[optB88-vdW] Ba2NbTiO6 (P4/mmm), neutral Ba vacancy, 30-atom cell: density of states within about 0.4 eV of the Fermi level = 0.114 states/eV per atom
[PBEsol] TiTaAl4 (Amm2), Al-site Cd (CdAl) (site 2 of 4), substituted fraction x = 1/24: density of states within about 0.4 eV of the Fermi level = 0.432 states/eV per atom